Simulation summary

According to BEEF-vdW, Cu<sub>7</sub>GaSi<sub>2</sub>(100) surface (No. 139) (5.9 Å thick film) has a calculated band gap of 0.00 eV.